{"formula": "Au(100)/Ba2CaWO6(001) contact", "xc": "r2SCAN+rVV10 with HSE06 band edges", "remark": "this method failed a lab check: a barrier's change between two metals on one substrate", "E_c − E_F at the interface [eV]": 1.52, "E_F − E_v at the interface [eV]": 2.73}
{"formula": "Cc Ga2Se3(010) on Fd-3m Si(111), fit 4", "xc": "r2SCAN+rVV10 with HSE06 band edges", "valence band step from the substrate to the film [eV]": -0.301, "conduction band step from the substrate to the film [eV]": 0.639}